Simulation summary

With DFT-r2SCAN, we obtain for the recoil ejection of Cl from the surface of hydroxylated α-Al2O3(0001), with 15.3 bridging OH per nm², then modified (added HCl: 0.7 per nm²) (kick along the outward normal to the Cl atom, which has no covalent bonds to the surface and is outermost, 1.37 nm² cell at 0 K) a Cl-H distance at its nearest contact with the surface (before the kick) of 1.76 Å and a Bader charge of the kicked Cl (before the kick) of -0.75 e.